We ran r²SCAN on substitutional Fe on the Co site (next to 6 Co) in Ti$_3$Mo$_3$Co$_7$ (R3m) (14.3% Fe substitution) and found that its density of states within about 0.4 eV of the Fermi energy is 1.019 states/eV per atom, its spin polarization P close to the Fermi level is -15.80 %, its net spin magnetisation per cell is 9.997 μB and its largest on-site spin moment is 2.724 μB.